DFT results

When hafnium tungsten silicide (Hf2WSi6) (C222) is calculated with r2SCAN meta-GGA, the ΔEf is -0.4 eV per atom.
We ran PET-OMat-S (machine-learned potential) on cadmium indium gallium telluride (CdInGaTe4) (I-4) (remark: without LO-TO splitting) and found that its highest optical phonon frequency at Γ is 197 cm⁻¹.
We ran GGA-PBEsol on GaNbO4 (Pnc2) and found that its bulk modulus is 189 GPa.
When EuIr2Ge2 (Fmmm) is calculated with HSE06 hybrid DFT, the calculated Eg is 0.0 eV.